Computed values

With DD-PBE0 on HSE06 geometries, we obtain for Sc on Ga's site next to interstitial F in wurtzite GaN [P63mc] (charge 0, spin 1/2, about Cs symmetry, nucleus: Ga with 4 N at 1.95 Å, 1.95 Å from the atom with the most spin, mean of 2 alike) (remark: this charge is never the stable one) an e²qQ/h for ⁶⁹Ga of 17.1 MHz and a spin density integrated over the atom's Voronoi cell of -0.006 electrons.